We ran DFT-HSE06 on AlZn2AgLa4 in #5 (remark: doubtful: it includes the strain energy of another functional's geometry) and found that its total-energy difference E − E(ordered R-3m) is -1.992 meV per atom. We ran DFT-HSE06 on CdSnPb2Te4 in #160 (R3m chemical order, 20% hetero-pairs) (remark: doubtful: it includes the strain energy of another functional's geometry) and found that its total-energy difference E − E(ordered R-3m) is -5.497 meV per atom. We ran DFT-HSE06 on Ga4PdCo2Ir in #5 (remark: doubtful: it includes the strain energy of another functional's geometry) and found that its total-energy difference E − E(ordered R-3m) is -0.148 meV per atom. We ran RPA@r2SCAN on AgSn2Sb in R-3m (P2/m order with 50% unlike pairs) and found that its total-energy difference E − E(ordered R-3m) is 0.589 meV per atom. When InSbTe2 in #227 is calculated with DFT-r2SCAN, the total-energy difference E − E(ordered R-3m) is 0.714 meV per atom. When BiCa2I in #166 (P2/m chemical order, 50% hetero-pairs) is calculated with DFT-HSE06 (remark: doubtful: it includes the strain energy of another functional's geometry), the total-energy difference E − E(ordered R-3m) is -0.047 meV per atom. When HfCaN2 in #74 (P-1-type ordering) is calculated with TPSS (remark: doubtful: it includes the strain energy of another functional's geometry), the total-energy difference E − E(ordered R-3m) is 157.0 meV per atom. When ordered PbS0.25Te0.75 in #166 (R3m chemical order, 25% hetero-pairs) is calculated with DFT-r2SCAN, the total-energy difference E − E(ordered R-3m) is 0.073 meV per atom. We ran DFT-r2SCAN on YbLiTe2 in #74 and found that its total-energy difference E − E(ordered R-3m) is 53.65 meV per atom. When ScSrS2 in #74 (P-1-type ordering) is calculated with PET-OMat-S (machine-learned potential), the total-energy difference E − E(ordered R-3m) is 72.57 meV per atom. We ran DFT (LDA) on ordered NiTe0.5Se1.5 in #6 (remark: doubtful: it includes the strain energy of another functional's geometry) and found that its total-energy difference E − E(ordered R-3m) is -55.06 meV per atom. When MgPbSSe in #160 (R3m chemical order, 50% hetero-pairs) is calculated with DFT-PBEsol, the total-energy difference E − E(ordered R-3m) is -3.228 meV per atom. We ran DFT-HSE06 on Sc2AsSb in R-3m (P2/m order with 50% unlike pairs) (remark: doubtful: it includes the strain energy of another functional's geometry) and found that its total-energy difference E − E(ordered R-3m) is -0.030 meV per atom.